DFT results

Within r2SCAN+rVV10, CsGaTe2 [C2/c] is found to have an average volume per atom of 40 Å³ per atom.